Computed values

With r2SCAN, we obtain for SnGaTi4 in P-6m2 (1:1 superlattice) a D(E) averaged from about 0.4 eV below to about 0.4 eV above E_F of 0.787 states/eV per atom.